* Ge_2O≡Ge dangling bond near the Ge(001)/Al2O3 interface, 0.9 Å into the Ge from interface 1, the upper (001) face of Ge against Al2O3, total charge 0, reaction: Ge• + HCl → Ge-Cl + H: r2SCAN (remark: one path at one site in one model; not checked against measurements) reaction energy at infinite separation of reactants and products 1.22 eV
* near-interface dangling-bond defect on a Si atom bonded to three O atoms, in SiO2 on (001) silicon (model 3), 3.6 Å into the amorphous SiO2 from interface 2, total charge 0, reaction: Si• + HF → Si-F + H: LC-ωPBE (remark: one path at one site in one model; not checked against measurements) reaction energy at infinite separation of reactants and products -1.07 eV